Computed values

mBJ run on C [C2/m], +0.5% uniaxial strain along [100] finished: m_h* (harmonic average over directions) = 0.543 m_e [measured: unstrained C (diamond, Fd-3m): hole mass 0.75 m_e (298 K)]
DFT-HSE06 run on CaMgPH [R-3m], -1% biaxial strain parallel to (0001) finished: strain along the (0001) plane normal = 0.659 %
DFT-r2SCAN run on NbCr3Al2C2 [P3m1], -3% biaxial strain in the (0001) plane, other dimensions held finished: nearest-neighbor distance averaged over all atoms = 2.126 Å, min. C–1NN distance = 1.915 Å, distance from carbon to the furthest atom in its first coordination sphere = 2.158 Å
DFT-PBEsol run on TlPrS2 (thallium praseodymium sulfide) [R-3m], using the KPrS2 cell parameters finished: spin polarization P close to the Fermi level = 100 %, maximum local spin moment = 1.898 μB
MS-PBEl run on intermetallic Co4Fe3Ni [P-4m2], at 3 GPa finished: DOS near E_F (about ±0.2 eV) = 0.613 states/eV per atom, spin polarization P close to the Fermi level = -53.84 %, maximum local spin moment = 2.728 μB
DFT-r2SCAN run on intermetallic IrCuZnGa [I-4m2] finished: a-axis lattice constant = 3.821 Å, lattice constant c = 7.305 Å, density ρ = 12.17 g/cc, nearest-neighbor distance averaged over all atoms = 2.643 Å, min. Zn–1NN distance = 2.643 Å, distance from zinc to the furthest atom in its first coordination sphere = 2.702 Å
DFT-PBEsol run on LuCuAl4Ge2 [R-3m] finished: bulk modulus B = 89 GPa
PBEsol+D3(BJ) run on SnZnSe2 (tin zinc selenide), 2D slab, +1.2% equibiaxial in-plane strain (remark: doubtful) finished: electron affinity (EA) = 4.06 eV
r²SCANh run on MgSb4O8 [P-1] finished: computed smallest valence-to-conduction band gap at the same k-point = 2.977 eV, median of the energy distribution of optical transitions = 6.677 eV
vdW-DF3-opt1 run on Y5AsSe4 [Immm] (remark: doubtful: it includes the strain energy of another functional's geometry) finished: ΔE_f = -1.85 eV per atom
DFT-PBEsol run on BaAuAg [C2/m], -1.5% uniaxial strain along [100] finished: DOS near E_F (about ±0.2 eV) = 0.400 states/eV per atom, strain energy per atom = 0.845 meV/atom, σ_uniaxial (tensile > 0) = -0.694 GPa
DFT-HSE06 run on barium magnesium tantalate [P-3m1], at 3 GPa finished: a-axis lattice constant = 5.734 Å, lattice constant c = 7.048 Å, density ρ = 7.795 g/cc, nearest-neighbor distance averaged over all atoms = 2.150 Å, min. Ba–1NN distance = 2.855 Å, distance from barium to the furthest atom in its first coordination sphere = 2.895 Å [measured: Ba3MgTa2O9 (1:2 ordered hexagonal perovskite, P-3m1) at ambient pressure: a = 5.774, c = 7.094 Å, density 7.636 g/cm³ (theoretical density from lattice parameters)]